Compound; System; Functional; Remark; ΔE of dissociation at 0 K [eV]
gas-phase dissociation Si(vinyl)Cl3⁻ → SiCl3 + C2H3⁻; -; ωB97M-V//ωB97X-D3(BJ); not checked against measurements; 3.96
formation of the NiPr2⁻ fragment ion from gas-phase SnH3(NiPr2)⁻ by neutral loss of SnH3; -; ωB97M-V//ωB97X-D3(BJ); "not checked against measurements; the ion is at best metastable"; 1.48
WBr3⁻ formation by gas-phase elimination of atomic Cl from WClBr3⁻; -; ωB97M-V//ωB97X-D3(BJ); not checked against measurements; 4.16
the gas-phase dissociation RuO2F⁺ → RuO2⁺ + F; -; ωB97M-V//ωB97X-D3(BJ); "not checked against measurements; the double hybrid and the other functionals disagree; a ground state's spin is unsure"; 2.96
gas-phase dissociation PhOMe⁻ (in loosely held pieces) → OPh⁻ + CH3; parent molecule: anisole; ωB97M-V//ωB97X-D3(BJ); "not checked against measurements; the ion is at best metastable"; 0.11
CoO(OH)2⁺(g) dissociating from its rearranged geometry to Co(OH)2(g) and O⁺(g); -; ωB97M-V//ωB97X-D3(BJ); "not checked against measurements; unsure, as CCSD(T) disagrees; spin-contaminated"; 6.29
gas-phase dissociation W(vinyl)F5⁻ → WF5 + C2H3⁻; -; ωB97M-V//ωB97X-D3(BJ); not checked against measurements; 4.70
gas-phase Cl-loss channel [CuCl(NH3)]⁺ → [Cu(NH3)]⁺ + Cl; -; ωB97M-V//ωB97X-D3(BJ); "not checked against measurements; the double hybrid and the other functionals disagree"; 1.78